Simulation summary

| formula | symmetry | case | functional | conductivity effective mass at an electron concentration of 10²⁰ cm⁻³ and 300 K [m_e] | complexity factor (n-type, 10²⁰ carriers/cm³, 300 K) | best-axis power factor S²σ at optimal electron doping at 300 K for a relaxation time of 10 fs [μW/(cm K²)] | p-type conductivity mass at 300 K and a doping level of 10²⁰ cm⁻³ [m_e] | complexity factor N_v*K* at a hole doping level of 10²⁰ cm⁻³ and T = 300 K | best-axis power factor S²σ at optimal hole doping at 300 K for a relaxation time of 10 fs [μW/(cm K²)] |
|---|---|---|---|---|---|---|---|---|---|
| NaCaBi | P63/mmc | temperature: 300, doping: 20 | r2SCAN meta-GGA | 0.29 | 2.0 | 2.9 | 0.27 | 1.1 | 9.8 |
| Li4CeSn2 | R-3m, #166 | temperature: 300, doping: 20 | DFT-LDA | 23.54 | 0.3 | 2.5 | 1.47 | 5.1 | 31.0 |